Calculated properties

Compound	Symmetry	Case	Method	Remark	Result
ReOCl4	No. 79	substitutional N on the O site, 1 in 5	HISS	doubtful	theoretical largest gap near EF 1.661 eV
Cd6ZnS7	No. 22	substitutional Ga on the Cd site (site 1 of 3), 1 in 12	DFT-HSE06	-	theoretical largest gap near EF 1.723 eV; theoretical HOMO-LUMO energy gap ΔEHL 0.000 eV
Sc7NiI12	No. 148	-	DFT-HSE06	doubtful	theoretical largest gap near EF 1.048 eV
MgPd3O6	Cmmm	-	PBE0	-	theoretical largest gap near EF 2.013 eV; theoretical HOMO-LUMO energy gap ΔEHL 2.013 eV